| Formula | Space group | System | Theory | Volume [Å³ per atom] |
|---|---|---|---|---|
| Nb$_2$SSe$_2$Te | #156 | P3m1-ordered, unlike-pair fraction 27% | r2SCAN+D3(BJ) | 22.6 |
| La2FeNiGa4 | Amm2 | +2.4% biaxial strain in the (001) plane | PET-OMat-S (machine-learned potential) | 20.9 |